With r²SCAN+rVV10, we obtain for KZr<sub>5</sub>Te<sub>10</sub> in P-1 a ΔE<sub>f</sub> of -1.07 eV per atom.